Calculated properties

With HSE06 hybrid DFT, we obtain for orthorhombic ordered Ba₀.₅Ca₀.₅Ga₂O₄ (010) (No. 44) (Ga₂O₃-terminated, with Ga₂O₃ beneath, from the bulk band edges) an ionization energy of 7.76 eV.
Calculations on a Si-on-Al substitution in wurtzite AlN with PBE0 yield a (+/−) defect level above the top of the valence band of 5.92 eV.
Calculations on the (20-1) surface of Cu3In2GaSe6 (C2) (ending in 3 Se over Cu3InGa2, from the bulk band edges) with r2SCAN meta-GGA yield an electron affinity of 4.85 eV.
With r2SCAN meta-GGA, we obtain for hexagonal Zr₅Sn₃N (0001) (No. 193) (terminated by a half-occupied layer of Zr₂N, with Zr₃Sn₃ beneath) a vacuum work function of 3.27 eV.